Within r2SCAN, AuPd2Mo (P4/mmm) is found to have a (ρλ)_max (worst transport axis) of 14.0 ×10⁻¹⁶ Ω m². Pt4NiSc5 (P4/mmm) was studied in r2SCAN, where its (ρλ)_max (worst transport axis) equals 9.20 ×10⁻¹⁶ Ω m². CuNi6Fe2 (C2/m) was studied in r2SCAN, where its (ρλ)_max (worst transport axis) equals 10.8 ×10⁻¹⁶ Ω m² and its charge-current spin polarization Pj equals 79 %. Within r2SCAN, Pt2HfScSr (I-4m2) is found to have a (ρλ)_max (worst transport axis) of 18.6 ×10⁻¹⁶ Ω m². Sr2Cu3ZnGa4 (P-4m2) was studied in r2SCAN, where its (ρλ)_max (worst transport axis) equals 21.2 ×10⁻¹⁶ Ω m². Au5Eu (P6/mmm) was studied in r2SCAN, where its (ρλ)_max (worst transport axis) equals 19.2 ×10⁻¹⁶ Ω m² and its charge-current spin polarization Pj equals -10 %. Within r2SCAN, Zn13Rh2 (P-1) is found to have a (ρλ)_max (worst transport axis) of 19.6 ×10⁻¹⁶ Ω m². Cu5Pt6Ni (P2/m) was studied in r2SCAN, where its (ρλ)_max (worst transport axis) equals 12.3 ×10⁻¹⁶ Ω m² and its charge-current spin polarization Pj equals 49 %.